Crystal & Space group & System & Functional & Result \\
\hline
tetragonal Ru2NbHf & P4/mmm, No. 123 & 99Ru Mössbauer spectroscopy & r²SCAN & isomer shift (IS) at the Ru site relative to Ru metal -0.04 mm/s; quadrupolar coupling constant at the Ru nucleus 0.10 mm/s; main component Vzz of the EFG tensor at Ru 1.24 ×10²¹ V/m²; electric field gradient asymmetry η at the ruthenium nucleus 0.00 \\
orthorhombic RuNiCrMo & Pmmm, No. 47 & 99Ru Mössbauer spectroscopy & r²SCAN & isomer shift (IS) at the Ru site relative to Ru metal 0.13 mm/s; quadrupolar coupling constant at the Ru nucleus -0.20 mm/s; main component Vzz of the EFG tensor at Ru -2.57 ×10²¹ V/m²; electric field gradient asymmetry η at the ruthenium nucleus 0.16 \\
tetragonal RuMgGe4 & I4/mcm, No. 140 & 99Ru Mössbauer spectroscopy & r²SCAN & isomer shift (IS) at the Ru site relative to Ru metal -0.43 mm/s; quadrupolar coupling constant at the Ru nucleus 0.05 mm/s; main component Vzz of the EFG tensor at Ru 0.62 ×10²¹ V/m²; electric field gradient asymmetry η at the ruthenium nucleus 0.00 \\
orthorhombic RuMn3 & Immm, No. 71 & 99Ru Mössbauer spectroscopy & r²SCAN & isomer shift (IS) at the Ru site relative to Ru metal -0.16 mm/s; quadrupolar coupling constant at the Ru nucleus 0.19 mm/s; main component Vzz of the EFG tensor at Ru 2.40 ×10²¹ V/m²; electric field gradient asymmetry η at the ruthenium nucleus 0.13 \\
orthorhombic RuY3O7 & Amm2, No. 38 & 99Ru Mössbauer spectroscopy & r²SCAN & isomer shift (IS) at the Ru site relative to Ru metal 0.10 mm/s; quadrupolar coupling constant at the Ru nucleus 0.48 mm/s; main component Vzz of the EFG tensor at Ru 6.23 ×10²¹ V/m²; electric field gradient asymmetry η at the ruthenium nucleus 0.34 \\
orthorhombic Ga2RuMg3 & Immm, No. 71 & 99Ru Mössbauer spectroscopy & r²SCAN & isomer shift (IS) at the Ru site relative to Ru metal -0.45 mm/s; quadrupolar coupling constant at the Ru nucleus 0.05 mm/s; main component Vzz of the EFG tensor at Ru 0.60 ×10²¹ V/m²; electric field gradient asymmetry η at the ruthenium nucleus 0.43 \\
cubic Ru12Th11C18 & I-43m, No. 217 & 99Ru Mössbauer spectroscopy & r²SCAN & isomer shift (IS) at the Ru site relative to Ru metal -0.04 mm/s; quadrupolar coupling constant at the Ru nucleus -0.37 mm/s; main component Vzz of the EFG tensor at Ru -4.84 ×10²¹ V/m²; electric field gradient asymmetry η at the ruthenium nucleus 0.39 \\
HfRuRhGe & I-4m2 & 99Ru Mössbauer spectrum & r²SCAN & isomer shift (IS) at the Ru site relative to Ru metal -0.48 mm/s; quadrupolar coupling constant at the Ru nucleus 0.26 mm/s; main component Vzz of the EFG tensor at Ru 3.31 ×10²¹ V/m²; electric field gradient asymmetry η at the ruthenium nucleus 0.00 \\
cubic GaRhRuSi & F-43m, No. 216 & 99Ru Mössbauer spectroscopy & r²SCAN & isomer shift (IS) at the Ru site relative to Ru metal -0.58 mm/s; quadrupolar coupling constant at the Ru nucleus 0.00 mm/s \\
cubic Ru2Tl2O7 & Fd-3m, No. 227 & 99Ru Mössbauer spectroscopy & r²SCAN & isomer shift (IS) at the Ru site relative to Ru metal -0.15 mm/s; quadrupolar coupling constant at the Ru nucleus -0.98 mm/s; main component Vzz of the EFG tensor at Ru -12.6 ×10²¹ V/m²; electric field gradient asymmetry η at the ruthenium nucleus 0.19 \\
Zr3Ru2Pd & P4/mmm & 99Ru Mössbauer spectrum & r²SCAN & isomer shift (IS) at the Ru site relative to Ru metal 0.01 mm/s; quadrupolar coupling constant at the Ru nucleus 0.10 mm/s; main component Vzz of the EFG tensor at Ru 1.29 ×10²¹ V/m²; electric field gradient asymmetry η at the ruthenium nucleus 0.00 \\
monoclinic Cs2Ru(NO)Cl5·2H2O & P21/c, No. 14 & 99Ru Mössbauer spectroscopy & r²SCAN & isomer shift (IS) at the Ru site relative to Ru metal -0.30 mm/s; quadrupolar coupling constant at the Ru nucleus 0.56 mm/s; main component Vzz of the EFG tensor at Ru 7.29 ×10²¹ V/m²; electric field gradient asymmetry η at the ruthenium nucleus 0.04 \\
YRu4As12 & Im-3 & 99Ru Mössbauer spectrum & r²SCAN & isomer shift (IS) at the Ru site relative to Ru metal -0.36 mm/s; quadrupolar coupling constant at the Ru nucleus 0.60 mm/s; main component Vzz of the EFG tensor at Ru 7.73 ×10²¹ V/m²; electric field gradient asymmetry η at the ruthenium nucleus 0.00 \\
monoclinic Zn2RuMg8 & C2/m, No. 12 & 99Ru Mössbauer spectroscopy & r²SCAN & isomer shift (IS) at the Ru site relative to Ru metal -0.43 mm/s; quadrupolar coupling constant at the Ru nucleus -0.19 mm/s; main component Vzz of the EFG tensor at Ru -2.46 ×10²¹ V/m²; electric field gradient asymmetry η at the ruthenium nucleus 0.40 \\
monoclinic RuWSc2C3 & Cm, No. 8 & 99Ru Mössbauer spectroscopy & r²SCAN & isomer shift (IS) at the Ru site relative to Ru metal -0.17 mm/s; quadrupolar coupling constant at the Ru nucleus -0.67 mm/s; main component Vzz of the EFG tensor at Ru -8.59 ×10²¹ V/m²; electric field gradient asymmetry η at the ruthenium nucleus 0.51 \\
monoclinic K2Ru(SO4)2·6H2O & P21/c, No. 14 & 99Ru Mössbauer spectroscopy & r²SCAN & isomer shift (IS) at the Ru site relative to Ru metal -1.04 mm/s; quadrupolar coupling constant at the Ru nucleus -0.26 mm/s; main component Vzz of the EFG tensor at Ru -3.33 ×10²¹ V/m²; electric field gradient asymmetry η at the ruthenium nucleus 0.44 \\
orthorhombic IrRuLa4 & Cmmm, No. 65 & 99Ru Mössbauer spectroscopy & r²SCAN & isomer shift (IS) at the Ru site relative to Ru metal 0.40 mm/s; quadrupolar coupling constant at the Ru nucleus -0.24 mm/s; main component Vzz of the EFG tensor at Ru -3.14 ×10²¹ V/m²; electric field gradient asymmetry η at the ruthenium nucleus 0.70 \\
trigonal IrRuNiBa3O9 & P-3m1, No. 164 & 99Ru Mössbauer spectroscopy & r²SCAN & isomer shift (IS) at the Ru site relative to Ru metal -0.02 mm/s; quadrupolar coupling constant at the Ru nucleus -0.05 mm/s; main component Vzz of the EFG tensor at Ru -0.69 ×10²¹ V/m²; electric field gradient asymmetry η at the ruthenium nucleus 0.00 \\
tetragonal RuMgLa2Ba & P4/mmm, No. 123 & 99Ru Mössbauer spectroscopy & r²SCAN & isomer shift (IS) at the Ru site relative to Ru metal -0.10 mm/s; quadrupolar coupling constant at the Ru nucleus -1.29 mm/s; main component Vzz of the EFG tensor at Ru -16.7 ×10²¹ V/m²; electric field gradient asymmetry η at the ruthenium nucleus 0.00 \\
tetragonal RuSbO4 & I41md, No. 109 & 99Ru Mössbauer spectroscopy & r²SCAN & isomer shift (IS) at the Ru site relative to Ru metal -0.55 mm/s; quadrupolar coupling constant at the Ru nucleus -0.96 mm/s; main component Vzz of the EFG tensor at Ru -12.4 ×10²¹ V/m²; electric field gradient asymmetry η at the ruthenium nucleus 0.69 \\
orthorhombic RuW5V6 & Immm, No. 71 & 99Ru Mössbauer spectroscopy & r²SCAN & isomer shift (IS) at the Ru site relative to Ru metal 0.12 mm/s; quadrupolar coupling constant at the Ru nucleus 0.03 mm/s \\
triclinic RuRbHCl6 & P-1, No. 2 & 99Ru Mössbauer spectroscopy & r²SCAN+rVV10 & isomer shift (IS) at the Ru site relative to Ru metal -0.39 mm/s; quadrupolar coupling constant at the Ru nucleus 1.19 mm/s; main component Vzz of the EFG tensor at Ru 15.4 ×10²¹ V/m²; electric field gradient asymmetry η at the ruthenium nucleus 0.81 \\
monoclinic Ru2Nb3Ta2 & C2/m, No. 12 & 99Ru Mössbauer spectroscopy & r²SCAN & isomer shift (IS) at the Ru site relative to Ru metal 0.01 mm/s; quadrupolar coupling constant at the Ru nucleus 0.35 mm/s; main component Vzz of the EFG tensor at Ru 4.56 ×10²¹ V/m²; electric field gradient asymmetry η at the ruthenium nucleus 0.54 \\
orthorhombic IrRuNiTa & Pmmm, No. 47 & 99Ru Mössbauer spectroscopy & r²SCAN & isomer shift (IS) at the Ru site relative to Ru metal -0.06 mm/s; quadrupolar coupling constant at the Ru nucleus 0.42 mm/s; main component Vzz of the EFG tensor at Ru 5.47 ×10²¹ V/m²; electric field gradient asymmetry η at the ruthenium nucleus 0.33 \\